ThCr2Si2-type SmIr2Si2, Ga at infinite dilution; r2SCAN (remark: it replaces Si); enthalpy of solution at saturation: 0.01 eV; solute misfit volume: 3.3 Å³ per solute atom
K2Zn3(SeO3)4 in C2/c, (100) surface, ending in K over Se; r2SCAN; mean in-plane tensile surface stress: -0.5 N/m